DFT results

According to r²SCAN, Ta (Im-3m) (in tension along [100], other stresses relaxed) has a d(Ta–Ta) (most elongated Ta–Ta bond, tensile strain ε = 0%) of 3.303 Å, a d(Ta–Ta) (most elongated Ta–Ta bond, tensile strain ε = 1%) of 3.336 Å, a d(Ta–Ta) (most elongated Ta–Ta bond, tensile strain ε = 2.5%) of 3.385 Å, a d(Ta–Ta) (most elongated Ta–Ta bond, tensile strain ε = 5%) of 3.468 Å, a d(Ta–Ta) (most elongated Ta–Ta bond, tensile strain ε = 7.5%) of 3.551 Å and a d(Ta–Ta) (most elongated Ta–Ta bond, tensile strain ε = 10%) of 3.633 Å.